{"formula": "monoclinic indium gallium antimonide In5GaSb6", "sg": "C2", "case": "(100) facet, film 6.8 angstroms in thickness", "xc": "DFT (r2SCAN)", "IP [eV]": 4.80}
{"formula": "monoclinic Zn3HgSe2Te2", "sg": "Cm", "xc": "Stillinger-Weber (force field)", "V/N [Å³ per atom]": 26.8}
{"formula": "SrAl2", "sg": "P6/mmm", "case": "(11-20) surface, 6.9 Å film", "xc": "DFT (PBEsol)", "electronic density of states near the Fermi level (within about 0.2 eV) [states/eV per atom]": 0.865}
{"formula": "tetragonal mercury lead telluride HgPbTe2", "sg": "P4/mmm", "xc": "MS2", "formation energy referenced to the Fm-3m phases of PbTe and HgTe [meV/atom]": 58.79}